Calculations on trigonal Hf2ScN3 (P-3m1) with r2SCAN, at 300 K with vibrations yield a vibrationally corrected r²SCAN volume at 300 K of 11.61 Å³ per atom.
Calculations on MoTe2 (P21/m) with r2SCAN+rVV10 yield a theoretical density of 7.46 g cm⁻³, a formation energy with respect to competing phases of 15 meV per atom, a cohesion energy of 3.96 eV atom⁻¹ and an electronic DOS g(EF) of 0.21 per eV per atom. When it is measured, the density is 7.67 g/cm³ (β, monoclinic). When MoTe2 (P63/mmc) is measured, the cohesive energy is 4.05 eV per atom (heats of formation).